crystal  symmetry  functional  strongest infrared line in HSE06 [cm⁻¹]  strength of the strongest infrared line in HSE06 [km/mol per formula unit]  strength per volume of all the infrared lines in HSE06 [km/mol per Å³]  share of the strongest infrared line in the strength of all, in HSE06 [%]  highest vibration at Γ, without the longitudinal shift, in HSE06 [cm⁻¹]
AlSiCN  P3m1  HSE06 hybrid DFT  814  2185  122.56  43  814